Simulation summary

Fe<sub>2</sub>MnNi in P2/m / DFT (PBE) (remark: not the ground state) / average Mn-site bond length (12 nearest neighbors) 2.487 Å